- La6Fe9Al4As [I4/mcm], (001) surface: r²SCAN (remark: on the La side of (001), next to La, at a higher saddle than the lowest, with the bond at 1.19 Å) transition-state energy for splitting N2 in r2SCAN -0.795 eV